Simulation summary

Task: estimate the optB86b-vdW+U+SOC result for UNCl (P4/nmm) (+3% uniaxial strain along [001]).
Answer: magnetic moment per atom 0.5 μB per atom

Q: What does LDA give for Mo2VO8 (C2/m) (lattice parameters set to TaMo2O8 values)?
A: The magnetic moment per atom is 0.1 μB per atom.

Task: estimate the HSE06+D3 result for C16H24F4CuN2 (C2).
Answer: magnetic moment per atom 0.0 μB per atom

Task: estimate the HSE06 result for LaCmBr3Cl3 (P-6) (uniaxial strain ∥ [11-20]: +3%, transverse dimensions constant).
Answer: magnetic moment per atom 0.9 μB per atom